DFT (PBEsol) gives N4 Ru1 Ti1 V2 in P3̄m1 an E_form of -0.96 eV per atom.